Simulation summary

r2SCAN gives cubic Co15 Hf8 Sc9 (No. 225) a formation energy per atom of -0.31 eV per atom.

HSE06 predicts that monoclinic Ca1 Hf1 Lu2 Se6 (No. 12) has a computed energy band gap of 2.01 eV.

r2SCAN+U predicts that monoclinic Mn1 O4 V1 (No. 15) (element: O) has an O vacancy formation energy E_vac at the surface of 2.61 eV.

PBEsol predicts that rhombohedral La1 O2 Y1 (No. 166) has a formation energy per atom of -2.90 eV per atom.

r2SCAN predicts that tetragonal O27 Si8 W4 (No. 75) (remark: the magnetic order is undecided) has a maximum on-site magnetic moment of 0.40 μ_B, a magnetisation μ_0M of 0.04 T and an energy advantage of parallel spin alignment over the best alternative arrangement of 0.0 meV per magnetic atom.

r2SCANh predicts that triclinic As1 Ge6 O24 Rh1 Zn8 (No. 2) (no spin) has a computed energy band gap of 2.53 eV.

r2SCAN+rVV10 gives monoclinic Ge3 S1 Se4 (No. 12) a magnetic moment of 0.00 Bohr magnetons per atom.

G0W0 from r2SCAN gives Li4TiO4 (Cmcm) a computed lowest direct energy gap at the G0W0 level including spin–orbit interaction of 7.87 eV and a computed G0W0+SOC direct–fundamental gap difference of 0.00 eV.

r2SCAN gives monoclinic O12 Si5 Ti1 (No. 5) a formation energy per atom of -3.04 eV per atom.

HSE06 gives triclinic Bi2 La2 Mg3 Ni1 O24 Sr4 Ta4 (No. 2) a computed energy band gap of 4.64 eV.

r2SCAN predicts that a (101)-oriented tetragonal Si1 Zr2 surface (No. 140) has a surface energy σ of 2.10 J/m2.

r2SCAN+rVV10 predicts that a (311)-oriented rock-salt SnSe surface has a surface energy σ of 0.35 J/m2.

r2SCAN gives a (221)-oriented monoclinic Hf12 O23 surface (No. 5) a surface energy σ of 1.33 J/m2.

r2SCAN gives double perovskite Sr₂NdTaO₆ a formation energy per atom of -3.37 eV per atom.

r2SCAN gives hexagonal Nd1 Rb1 S2 (No. 186) a ρ of 4.10 g/cm3.

HSEsol gives SrLa12Sn2TcO24 (R-3) a cell volume per atom of 16.8 Å3/atom.

r2SCAN gives X2-Y2SiO5 (C2/c) an elongation of the equilibrium morphology of 1.12, a Wulff shape flatness of 1.15, a proportion of the equilibrium particle surface occupied by the dominant facet type of 19 %, an area-averaged γ of the equilibrium crystal shape (ECS) of 1.24 J/m2, an E_form (5 nm NP) of -3.520 eV per atom and a Wulff shape sphericity Ψ of 0.92.

HSE06 gives SrGa6Al6O19 (P63mc) a computed minimum direct band gap of 4.92 eV and a computed E_g^SOC of 4.92 eV.

r2SCAN gives a (100)-oriented cubic Cu1 N1 Ni3 surface (No. 221) (slab: large) a r²SCAN adsorption energy of F of -0.85 eV.

r2SCAN predicts that rhombohedral Cs1 K1 O3 Sn2 (No. 166) has a formation energy per atom of -1.57 eV per atom.

r2SCAN gives cubic O7 Sc2 V2 (No. 227) a ρ of 4.44 g/cm3, a ΔE vs. competing phases of 73 meV per atom and a cohesive energy per atom of 6.52 eV per atom.

PBEsol predicts that Zr4C3As (P63/mmc) has a cell volume per atom of 14.3 Å3/atom.

PBEsol gives a (019)-oriented orthorhombic C1 Mo1 N2 Nb2 surface (No. 38) a surface energy σ of 3.18 J/m2.

r2SCAN, from the Fermi surface predicts that orthorhombic Ir3 La1 Ni2 (No. 38) has an average plasma frequency ω_p of 3.71 eV.